{"compound": "ordered Zn₁.₅Cd₀.₅SnO₄", "space_group": "Pm", "system": "neutral zinc-site vacancy (VZn) (site 1 of 3), 28-atom cell", "method": "rev-vdW-DF2", "total spin magnetic moment of the cell [μB]": 0.002, "maximum spin magnetic moment on a single atom [μB]": 0.001}
{"compound": "LiH", "space_group": "R-3m", "system": "neutral H vacancy, under -2.4% of biaxial strain in the (111) plane, 54-atom cell", "method": "DFT (LDA)", "total spin magnetic moment of the cell [μB]": 1, "maximum spin magnetic moment on a single atom [μB]": 0.090}
{"compound": "ordered MoS₁.₅Te₀.₅", "space_group": "P3m1", "system": "neutral sulfur-site vacancy (VS) (site 3 of 3), 24-atom cell", "method": "HSEsol", "remark": "doubtful", "total spin magnetic moment of the cell [μB]": 0.500, "maximum spin magnetic moment on a single atom [μB]": 0.141}
{"compound": "ordered Mg₀.₅Zn₀.₅F₂", "space_group": "Cmmm", "system": "neutral magnesium-site vacancy (VMg), under -2% of biaxial strain in the (001) plane ({001} on the underlying tetragonal axes), 24-atom cell", "method": "DFT (PBEsol)", "remark": "doubtful", "total spin magnetic moment of the cell [μB]": 2}
{"compound": "ordered Hf₀.₅Zr₀.₅O₂", "space_group": "I4₁/a", "system": "neutral zirconium-site vacancy (VZr), 24-atom cell", "method": "mBJ", "total spin magnetic moment of the cell [μB]": 4, "maximum spin magnetic moment on a single atom [μB]": 0.772}
{"compound": "InGa3S4", "space_group": "P3m1", "system": "I substituting for S (site 3 of 4), 1 in 16", "method": "hybrid DFT (HSE06)", "remark": "doubtful", "total spin magnetic moment of the cell [μB]": 0.493, "maximum spin magnetic moment on a single atom [μB]": 0.042}
{"compound": "GaAlO₃", "space_group": "R3c", "system": "substitutional cadmium on the gallium site (CdGa), 1 in 8", "method": "DFT (PBEsol)", "total spin magnetic moment of the cell [μB]": 1, "maximum spin magnetic moment on a single atom [μB]": 0.099}
{"compound": "ordered ScGa₀.₅Al₀.₅O₃", "space_group": "R3", "system": "neutral aluminum-site vacancy (VAl), 40-atom cell", "method": "vdW-DF-C09", "total spin magnetic moment of the cell [μB]": 3, "maximum spin magnetic moment on a single atom [μB]": 0.520}
{"compound": "K2NaCl3", "space_group": "P-3m1", "system": "neutral Na vacancy, under -1.2% of biaxial strain in the (0001) plane ({111} on the underlying cubic axes), 24-atom cell", "method": "PBE+D3(BJ)", "total spin magnetic moment of the cell [μB]": 0.999, "maximum spin magnetic moment on a single atom [μB]": 0.064}
{"compound": "ordered Sn₀.₅Si₀.₅O₂", "space_group": "C222₁", "system": "substitutional fluorine on the oxygen site (FO) (site 1 of 2), 1 in 16", "method": "DFT (PBEsol)", "total spin magnetic moment of the cell [μB]": 1, "maximum spin magnetic moment on a single atom [μB]": 0.406}
{"compound": "In₂Si₂₅C₂₇", "space_group": "Imm2", "system": "middle pair", "method": "DFT (PBEsol)", "remark": "doubtful", "total spin magnetic moment of the cell [μB]": 0.354, "maximum spin magnetic moment on a single atom [μB]": 0.017, "pair binding energy (negative = bound) [eV]": -0.270}
{"compound": "tetragonal perovskite BTO", "system": "neutral oxygen-site vacancy (VO) (next to 1 Ti), 30-atom cell", "method": "DFT (PBEsol)", "remark": "doubtful: the moment doesn't fit the electron count, so bands are partly filled on this k-mesh", "total spin magnetic moment of the cell [μB]": 1.186, "maximum spin magnetic moment on a single atom [μB]": 0.113}